Computed values

According to PBEsol, CuIr3 [No. 65] (-2.4% uniaxial strain parallel to [100]) has an atomic volume of 13 Å^3/atom.

At the PET-OMat-S (machine-learned potential) level, Al2PAs [No. 166] ((0001) biaxial strain, ε = +2.4%) shows an atomic volume of 18 Å^3/atom.

At the HSE06 level, TaNbV2N4 [No. 25] shows a theoretical energy band gap of 0.0 eV.

According to HSE06, Au4SnSb [No. 123] has a theoretical energy band gap of 0.0 eV.

According to PBEsol, Ba2TlVO6 [No. 87] (constrained to the Ba2TlNbO6 lattice) (remark: without LO-TO splitting) has a maximum zone-center phonon frequency (no LO-TO splitting) of 658 1/cm.

According to PBEsol+DMFT, WMnNiAl [No. 216] has a highest long-lived on-site d-electron moment in the paramagnetic (PM) phase of 0.440 μB, a largest unscreened (instantaneous) d-shell local moment of 1.900 μB and a mass enhancement factor of 1.421.

According to r²SCAN, Rb4I3BrF4 [No. 38] (+1.5% uniaxial strain parallel to [001]) has a strain-induced change in total energy of 0.981 meV atom⁻¹ and a tension-positive uniaxial stress of 0.691 GPa.

According to AM05, GaB2NP2 [P3m1] has an atomic volume of 12 Å^3/atom.

At the r²SCAN level, ZnCuIr4Sn4 [No. 12] shows a crystallographic density Dx of 12.73 g cm⁻³, an average distance from each atom to its closest neighbor of 2.666 Å, a unit-cell edge length a of 13.29 Å, a cell length b of 4.344 Å, a cell parameter along the c axis of 7.527 Å and a β angle of the conventional unit cell of 124.5 degrees.

At the LDA level, TiMn2S6 [P-3m1] shows a magnetic moment per atom of 0.6 Bohr magnetons per atom.

At the PBEsol level, Cs2Pd3Se4 [No. 69] shows an atomic volume of 28 Å^3/atom.

According to PET-OMat-S (machine-learned potential), CuHg2GaSe3S [Cm] has a θD from elastic constants of 198.1 K.